compound, space group, method, remark, piezoelectric strain constant d14 [pC/N], piezoelectric strain constant d16 [pC/N], piezoelectric strain constant d21 [pC/N], piezoelectric strain constant d22 [pC/N], piezoelectric strain constant d23 [pC/N], piezoelectric strain constant d25 [pC/N]
Bi6TiO8(PO4)2, C2, DFT-r2SCAN, signs depend on the cell's orientation, 5.5, -0.4, -4.4, -17.7, -4.5, -6.8